First-principles data

DD-r²SCANH predicts that InAl5As4P2 (No. 156) (at 6 GPa) has a calculated direct gap E_g,dir of 2.861 eV and a median optical transition energy of 5.660 eV. PBEsol gives intermetallic TiCo4Al5 (No. 123) a formation energy from the elements of -0.6 eV per atom. PBEsol predicts that B6P3BiSb2 (No. 156) has a second-order elastic constant C33 of 305.2 GPa, a second-order elastic constant C44 of 86.67 GPa, a Poisson's ratio from the Hill-averaged bulk and shear moduli of 0.194, a longitudinal wave speed c_L in a polycrystal of 6.651 km/s, a polycrystalline transverse sound velocity of 4.098 km/s and a Debye characteristic temperature from elastic data of 545.6 K. TASK predicts that CaTaNO2 (No. 99) has a CBM effective mass of 0.62 m0. HISS gives intermetallic PtCu6 (No. 148) a density of states N(E) averaged over approximately E_F ± 0.2 eV of 0.222 states/eV per atom. HSE06 gives CuInTe2 (I-42d) (+1% biaxial strain in the (001) plane) a unit cell dimension a of 6.310 Å, a length of lattice vector c of 12.38 Å, a density ρ of 5.845 g/cc, a mean distance to the closest neighbouring atom of 2.668 Å, a minimum first-shell coordination distance d_min of Cu of 2.619 Å and a longest Cu–X distance (X = first-shell neighbor) of 2.619 Å. Experimentally, unstrained CuInTe2 (chalcopyrite, I-42d) has a density of 6.1 g/cm³. Experimentally, unstrained CuInTe2 (tetragonal, I-42d) has a = 6.179, c = 12.36 Å. PBEsol gives MgIn2SiO6 (R-3) a cell volume per atom of 10 Å³ per atom. SCAN+rVV10 gives magnesium manganese indium selenide (MgMnIn4Se8) (No. 160) (remark: not the ground state) a magnetization M of 0.4 μB per atom. HSE06+D3(BJ) predicts that C4HN5 (No. 14) (+2.4% biaxial strain in the (010) plane) has a calculated direct gap E_g,dir of 5.277 eV. PET-MAD-S 1.6 (machine-learned potential) gives Mg4ZnCdO6 (C2) (+1% uniaxial strain along [010]) a strain energy of 0.816 meV/atom and a uniaxial tensile stress (negative in compression) of 2.488 GPa. LDA predicts that beta1-Cu3Al (No. 225) (+1% uniaxial strain along [111]) has a cell volume per atom of 12 Å³ per atom. vdW-DF2 gives intermetallic FePtAuCu (No. 119) a density of states N(E) averaged over approximately E_F ± 0.2 eV of 0.847 states/eV per atom, a mean Fermi speed of 2.600 10⁵ m/s, an electron spin polarization in an energy window around E_F of -70.06 % and a largest single-site spin moment (m_max) of 3.056 μB. r2SCAN predicts that V4Au (Fmmm) has a density of states N(E) averaged over approximately E_F ± 0.2 eV of 1.038 states/eV per atom. HSE06 predicts that Mn5CoZn4 (P4/mmm) has a density of states N(E) averaged over approximately E_F ± 0.2 eV of 0.330 states/eV per atom, an electron spin polarization in an energy window around E_F of -28.32 % and a largest single-site spin moment (m_max) of 4.302 μB. r2SCAN predicts that SrMg2Te3 (P-3m1) has a density ρ of 4.816 g/cc, a mean distance to the closest neighbouring atom of 3.049 Å, a unit cell dimension a of 4.372 Å, a length of lattice vector c of 10.81 Å and a mean distance between the magnesium site and the 6 closest atoms of 3.015 Å. r2SCAN predicts that ordered Cd0.625Mg0.375Se0.75Te0.25 (No. 160) has a direction-averaged hole mass m_h (harmonic mean) of 0.350 m0. r2SCAN predicts that Ni2GeO4 (Fd-3m) has a calculated energy band gap of 2.2 eV. RPA@r²SCAN gives CaTiSeO6 (No. 149) a formation energy from the elements of -2.2 eV per atom. PET-OMat-S (machine-learned potential) gives MnCoCd2 (P4/mmm) a cell volume per atom of 16 Å³ per atom. r2SCAN predicts that ordered Sn0.25Ge0.25Si0.5O2 (No. 6) has a mean distance between the tin site and the 6 closest atoms of 2.020 Å. r2SCAN gives Ta2V3W (R-3m) (-1% biaxial strain in the (11-20) plane) a cell volume per atom of 15 Å³ per atom. PBEsol predicts that La2Pd4Al3Si (P-4m2) (+1.6% biaxial strain in the (100) plane) has a cell volume per atom of 19 Å³ per atom. PBEsol gives intermetallic MoAl5 (No. 182) a density of states N(E) averaged over approximately E_F ± 0.4 eV of 0.193 states/eV per atom and a relative energy vs. the P321 polymorph of -5.22 meV/atom. PBEsol gives indium aluminum antimonide (In6AlSb7) (No. 160) (-0.75% uniaxial strain along [1-100]) a cell volume per atom of 34 Å³ per atom.